We ran MACE-MPA-0 (machine-learned potential) on a neutral Cd vacancy defect (VCd) (site 3 of 3) in ordered Mg0.5Cd0.5 (P3m1, #156) (24-atom cell, Mg-rich) and found that its ΔE_f is 0.51 eV. We ran PBEsol on a neutral N vacancy defect (VN) (site 1 of 3) in ordered Sc0.6In0.4N (C2/m, #12) (30-atom cell, from the pure elements) and found that its ΔE_f is 2.88 eV.